{"formula": "hydrogenated amorphous silicon carbonitride (SiCN:H) with 39% H (modelled as Si36N22C28H54)", "case": "one CO molecule, at one cell's bottleneck, centred 2 Å from the nearest atom of the undisturbed glass, closest contact C to H 2.14 Å", "xc": "transition-state theory on r²SCAN+rVV10", "remark": "not checked against measurements; the glass is a bond-switching model; for the intact gas, which may also react with the glass; uncertain by an order of magnitude or more; a real film may be far more permeable", "log_10 of the 25 °C dilute-gas permeability through that cell, expressed in mol s⁻¹ m⁻¹ Pa⁻¹": -21.5, "log_10 of the 200 °C dilute-gas permeability through that cell, expressed in mol s⁻¹ m⁻¹ Pa⁻¹": -19.2, "log_10 of the 400 °C dilute-gas permeability through that cell, expressed in mol s⁻¹ m⁻¹ Pa⁻¹": -18.0}
{"formula": "non-crystalline Si4O5N2", "case": "one He atom", "xc": "transition-state theory on r²SCAN on r²SCAN+rVV10 geometries", "remark": "not checked against measurements; a learned potential made the glass; uncertain by an order of magnitude or more; a real film may be far more permeable", "median log10 gas permeability over 5 cells (mol·m⁻¹·s⁻¹·Pa⁻¹, dilute limit, 25 °C)": -20.5, "median log10 gas permeability over 5 cells (mol·m⁻¹·s⁻¹·Pa⁻¹, dilute limit, 200 °C)": -17.7, "median log10 gas permeability over 5 cells (mol·m⁻¹·s⁻¹·Pa⁻¹, dilute limit, 400 °C)": -16.2, "median log10 gas permeability over 5 cells (mol·m⁻¹·s⁻¹·Pa⁻¹, dilute limit, 900 °C)": -14.7}
{"formula": "carbon-doped oxide (SiCOH) with two CH3 for every three Si (amorphous Si27C18O45H54 model)", "case": "one NH3 molecule", "xc": "transition-state theory on r²SCAN+rVV10", "remark": "not checked against measurements; the glass is a bond-switching model; uncertain by an order of magnitude or more; a real film may be far more permeable; in some cells a lower path may be missing, or what the saddle joins is unconfirmed, or the barrier is only a lower bound for its path, or the top is approximate, as no saddle converged", "median log10 gas permeability over 5 cells (mol·m⁻¹·s⁻¹·Pa⁻¹, dilute limit, 25 °C)": -15.2, "median log10 gas permeability over 5 cells (mol·m⁻¹·s⁻¹·Pa⁻¹, dilute limit, 200 °C)": -15.1, "median log10 gas permeability over 5 cells (mol·m⁻¹·s⁻¹·Pa⁻¹, dilute limit, 400 °C)": -15.0}
{"formula": "amorphous SiOCN with 11 at.% H (Si40O40N18C10H14 model)", "case": "one H2 molecule, single-cell bottleneck in a ring containing 7 silicon, 2 nitrogen and 5 oxygen atoms, center-to-nearest-atom distance 1.76 Å in the pristine glass, closest approach 2.10 Å between H and O", "xc": "transition-state theory on r²SCAN+rVV10", "remark": "not checked against measurements; the glass is a bond-switching model; uncertain by an order of magnitude or more; a real film may be far more permeable", "log_10 of the 25 °C dilute-gas permeability through that cell, expressed in mol s⁻¹ m⁻¹ Pa⁻¹": -31.0, "log_10 of the 200 °C dilute-gas permeability through that cell, expressed in mol s⁻¹ m⁻¹ Pa⁻¹": -24.4, "log_10 of the 400 °C dilute-gas permeability through that cell, expressed in mol s⁻¹ m⁻¹ Pa⁻¹": -21.0}
{"formula": "BPSG with an atomic ratio B:P:Si = 3:2:14 (modeled as Si28B6P4O75)", "case": "one N2 molecule", "xc": "transition-state theory on r²SCAN on r²SCAN+rVV10 geometries", "remark": "not checked against measurements; the glass is a bond-switching model; uncertain by an order of magnitude or more; a real film may be far more permeable", "median log10 gas permeability over 5 cells (mol·m⁻¹·s⁻¹·Pa⁻¹, dilute limit, 25 °C)": -36.0, "median log10 gas permeability over 5 cells (mol·m⁻¹·s⁻¹·Pa⁻¹, dilute limit, 200 °C)": -28.2, "median log10 gas permeability over 5 cells (mol·m⁻¹·s⁻¹·Pa⁻¹, dilute limit, 400 °C)": -24.2, "median log10 gas permeability over 5 cells (mol·m⁻¹·s⁻¹·Pa⁻¹, dilute limit, 900 °C)": -20.0}
{"formula": "phosphosilicate glass (P/Si molar ratio 0.125, simulated as Si32P4O74)", "case": "one H2O molecule", "xc": "transition-state theory on r²SCAN+rVV10", "remark": "not checked against measurements; the glass is a bond-switching model; uncertain by an order of magnitude or more; a real film may be far more permeable; in some cells a lower path may be missing, or one of the path's saddles is unconfirmed, so the barrier may be too low", "median log10 gas permeability over 5 cells (mol·m⁻¹·s⁻¹·Pa⁻¹, dilute limit, 200 °C)": -17.9, "median log10 gas permeability over 5 cells (mol·m⁻¹·s⁻¹·Pa⁻¹, dilute limit, 400 °C)": -17.1, "median log10 gas permeability over 5 cells (mol·m⁻¹·s⁻¹·Pa⁻¹, dilute limit, 900 °C)": -16.2}
{"formula": "densified amorphous SiO2", "case": "one He atom, at one cell's bottleneck, in a ring of 6 Si and 6 O atoms, centred 1.85 Å from the nearest atom of the undisturbed glass, closest contact He to O 2.13 Å", "xc": "transition-state theory on r²SCAN+rVV10", "remark": "not checked against measurements; the glass is a bond-switching model; uncertain by an order of magnitude or more; a real film may be far more permeable", "log_10 of the 25 °C dilute-gas permeability through that cell, expressed in mol s⁻¹ m⁻¹ Pa⁻¹": -25.8, "log_10 of the 200 °C dilute-gas permeability through that cell, expressed in mol s⁻¹ m⁻¹ Pa⁻¹": -21.2, "log_10 of the 400 °C dilute-gas permeability through that cell, expressed in mol s⁻¹ m⁻¹ Pa⁻¹": -18.9, "log_10 of the 900 °C dilute-gas permeability through that cell, expressed in mol s⁻¹ m⁻¹ Pa⁻¹": -16.6}
{"formula": "amorphous organosilica (SiCOH) with a quarter of its siloxane linkages replaced by Si-CH2-Si (represented by Si32C16O48H32)", "case": "one NH3 molecule", "xc": "transition-state theory on r²SCAN on r²SCAN+rVV10 geometries", "remark": "not checked against measurements; the glass is a bond-switching model; uncertain by an order of magnitude or more; a real film may be far more permeable; in some cells a lower path may be missing, or the top is approximate, as no saddle converged, or what the saddle joins is unconfirmed", "median log10 gas permeability over 5 cells (mol·m⁻¹·s⁻¹·Pa⁻¹, dilute limit, 200 °C)": -21.2, "median log10 gas permeability over 5 cells (mol·m⁻¹·s⁻¹·Pa⁻¹, dilute limit, 400 °C)": -19.2}